First-principles data

TlNBr in P2₁/c / r2SCAN+rVV10 / hole DOS effective mass 2.2 m0 / effective density of states in the valence band at room temperature 8.3e+19 per cm³ / energy offset between the first and second valence bands 0.00 eV
AgNiCl4 in P2/m / r2SCAN+U+rVV10 / hole DOS effective mass 2.9 m0 / effective density of states in the valence band at room temperature 1.3e+20 per cm³ / ΔE to next VB (same spin) 0.06 eV
artroeite (PbAl(OH)₂F₃) / r2SCAN+rVV10 / hole DOS effective mass 5.7 m0 / effective density of states in the valence band at room temperature 3.4e+20 per cm³ / energy offset between the first and second valence bands 0.15 eV
PtTe₂F in C2/m / r2SCAN+rVV10 / hole DOS effective mass 1.3 m0 / effective density of states in the valence band at room temperature 3.5e+19 per cm³ / energy offset between the first and second valence bands 0.16 eV
K(NH₃)₂Cl in C2/c / r2SCAN+rVV10 / hole DOS effective mass 12 m0 / effective density of states in the valence band at room temperature 1e+21 per cm³ / energy offset between the first and second valence bands 0.00 eV
ScPaTe₄ in C2/m / r2SCAN+rVV10 / hole DOS effective mass 1.2 m0 / effective density of states in the valence band at room temperature 3.3e+19 per cm³ / energy offset between the first and second valence bands 0.31 eV
AgFeCl₃ in C2/m / r2SCAN+U+rVV10 / hole DOS effective mass 18 m0 / effective density of states in the valence band at room temperature 1.9e+21 per cm³ / ΔE to next VB (same spin) 0.00 eV
TbPaSe4 in C2/m / r2SCAN+rVV10 / hole DOS effective mass 0.75 m0 / effective density of states in the valence band at room temperature 1.6e+19 per cm³ / energy offset between the first and second valence bands 0.70 eV